Calculated properties

- gaseous SiCl2(OMe), name: dichloro(methoxo)silicon: binary-encounter-Bethe (BEB) theory on Hartree-Fock orbitals with an ωB97M-V threshold (remark: not checked against measurements) peak electron-impact total ionization cross section (TICS) 12.7 Å², peak position of the electron-impact ionization cross section 75 eV
- gaseous Hf(NCO), name: (isocyanato)hafnium: binary-encounter-Bethe (BEB) theory on Hartree-Fock orbitals with an ωB97M-V threshold (remark: not checked against measurements; its ionization threshold is unsure; Hartree-Fock's electronic state may differ from DFT's) peak electron-impact total ionization cross section (TICS) 9.57 Å², peak position of the electron-impact ionization cross section 66 eV
- gaseous SiH3(OCH2CF3), name: (2,2,2-trifluoroethoxy)silane: binary-encounter-Bethe (BEB) theory on Hartree-Fock orbitals with an ωB97M-V threshold (remark: not checked against measurements) peak electron-impact total ionization cross section (TICS) 11.1 Å², peak position of the electron-impact ionization cross section 97 eV
- gaseous GeH2(CO), name: carbonyldihydridogermanium: binary-encounter-Bethe (BEB) theory on Hartree-Fock orbitals with an ωB97M-V threshold (remark: not checked against measurements) peak electron-impact total ionization cross section (TICS) 7.08 Å², peak position of the electron-impact ionization cross section 65 eV
- gaseous HfCl3(SMe), name: trichloro(methanethiolato)hafnium: binary-encounter-Bethe (BEB) theory on Hartree-Fock orbitals with an ωB97M-V threshold (remark: not checked against measurements; Hartree-Fock's electronic state may differ from DFT's) peak electron-impact total ionization cross section (TICS) 18.5 Å², peak position of the electron-impact ionization cross section 70 eV
- gaseous Pd(hfac), name: (hexafluoroacetylacetonato)palladium: binary-encounter-Bethe (BEB) theory on Hartree-Fock orbitals with an ωB97M-V threshold (remark: not checked against measurements; its ionization threshold is unsure; Hartree-Fock's electronic state may differ from DFT's) peak electron-impact total ionization cross section (TICS) 20.1 Å², peak position of the electron-impact ionization cross section 108 eV
- gaseous SnH3(NCO), name: trihydrido(isocyanato)tin: binary-encounter-Bethe (BEB) theory on Hartree-Fock orbitals with an ωB97M-V threshold (remark: not checked against measurements) peak electron-impact total ionization cross section (TICS) 8.67 Å², peak position of the electron-impact ionization cross section 77 eV
- gaseous ZnPh2, name: diphenylzinc: binary-encounter-Bethe (BEB) theory on Hartree-Fock orbitals with an ωB97M-V threshold (remark: not checked against measurements) peak electron-impact total ionization cross section (TICS) 27.9 Å², peak position of the electron-impact ionization cross section 74 eV
- gaseous CF4, name: carbon tetrafluoride: binary-encounter-Bethe (BEB) theory on Hartree-Fock orbitals with an ωB97M-V threshold (remark: its ionization threshold is unsure) peak electron-impact total ionization cross section (TICS) 5.37 Å²
- gaseous SiF4(thf), name: tetrafluoro(tetrahydrofuran)silicon: binary-encounter-Bethe (BEB) theory on Hartree-Fock orbitals with an ωB97M-V threshold (remark: not checked against measurements) peak electron-impact total ionization cross section (TICS) 16.0 Å², peak position of the electron-impact ionization cross section 98 eV
- gaseous W(CO)4(PF3), name: tetracarbonyl(trifluorophosphine)tungsten: binary-encounter-Bethe (BEB) theory on Hartree-Fock orbitals with an ωB97M-V threshold (remark: not checked against measurements; its ionization threshold is unsure; Hartree-Fock's electronic state may differ from DFT's) peak electron-impact total ionization cross section (TICS) 20.1 Å², peak position of the electron-impact ionization cross section 94 eV
- gaseous Ta(SH)5, name: pentakis(sulfanyl)tantalum: binary-encounter-Bethe (BEB) theory on Hartree-Fock orbitals with an ωB97M-V threshold (remark: not checked against measurements; Hartree-Fock's electronic state may differ from DFT's) peak electron-impact total ionization cross section (TICS) 23.1 Å², peak position of the electron-impact ionization cross section 64 eV
- gaseous Ru(CO)3(PF3), name: tricarbonyl(trifluorophosphine)ruthenium: binary-encounter-Bethe (BEB) theory on Hartree-Fock orbitals with an ωB97M-V threshold (remark: not checked against measurements; Hartree-Fock's electronic state may differ from DFT's) peak electron-impact total ionization cross section (TICS) 17.3 Å², peak position of the electron-impact ionization cross section 100 eV
- gaseous SnF2Cl2, name: dichlorodifluorotin: binary-encounter-Bethe (BEB) theory on Hartree-Fock orbitals with an ωB97M-V threshold peak electron-impact total ionization cross section (TICS) 9.98 Å²
- gaseous B(SMe)3, name: tris(methanethiolato)borane: binary-encounter-Bethe (BEB) theory on Hartree-Fock orbitals with an ωB97M-V threshold (remark: not checked against measurements) peak electron-impact total ionization cross section (TICS) 21.5 Å², peak position of the electron-impact ionization cross section 66 eV
- gaseous SiMe2(tBu), name: (tert-butyl)dimethylsilicon: binary-encounter-Bethe (BEB) theory on Hartree-Fock orbitals with an ωB97M-V threshold (remark: not checked against measurements) peak electron-impact total ionization cross section (TICS) 20.1 Å², peak position of the electron-impact ionization cross section 70 eV
- gaseous Sr(allyl), name: (allyl)strontium: binary-encounter-Bethe (BEB) theory on Hartree-Fock orbitals with an ωB97M-V threshold (remark: not checked against measurements) peak electron-impact total ionization cross section (TICS) 13.4 Å², peak position of the electron-impact ionization cross section 50 eV
- gaseous ZnMeEt, name: ethyl(methyl)zinc: binary-encounter-Bethe (BEB) theory on Hartree-Fock orbitals with an ωB97M-V threshold (remark: not checked against measurements) peak electron-impact total ionization cross section (TICS) 11.7 Å², peak position of the electron-impact ionization cross section 76 eV
- gaseous SnH(NMe2), name: (dimethylamido)hydridotin: binary-encounter-Bethe (BEB) theory on Hartree-Fock orbitals with an ωB97M-V threshold (remark: not checked against measurements) peak electron-impact total ionization cross section (TICS) 12.6 Å², peak position of the electron-impact ionization cross section 65 eV
- gaseous PbCl3, name: lead trichloride: binary-encounter-Bethe (BEB) theory on Hartree-Fock orbitals with an ωB97M-V threshold (remark: not checked against measurements; too low, as an outer core shell is left out) peak electron-impact total ionization cross section (TICS) 12.7 Å², peak position of the electron-impact ionization cross section 67 eV
- gaseous B2Br4, name: diboron tetrabromide: binary-encounter-Bethe (BEB) theory on Hartree-Fock orbitals with an ωB97M-V threshold (remark: not checked against measurements) peak electron-impact total ionization cross section (TICS) 18.3 Å², peak position of the electron-impact ionization cross section 64 eV
- gaseous Sn(NEtMe)4, name: tetrakis(ethylmethylamido)tin: binary-encounter-Bethe (BEB) theory on Hartree-Fock orbitals with an ωB97M-V threshold (remark: not checked against measurements) peak electron-impact total ionization cross section (TICS) 44.3 Å², peak position of the electron-impact ionization cross section 76 eV
- gaseous CH2(SiH3)2, name: 1,3-disilapropane: binary-encounter-Bethe (BEB) theory on Hartree-Fock orbitals with an ωB97M-V threshold peak electron-impact total ionization cross section (TICS) 11.1 Å²
- gaseous SnCl3(NHtBu), name: (tert-butylamido)trichlorotin: binary-encounter-Bethe (BEB) theory on Hartree-Fock orbitals with an ωB97M-V threshold (remark: not checked against measurements) peak electron-impact total ionization cross section (TICS) 24.1 Å², peak position of the electron-impact ionization cross section 74 eV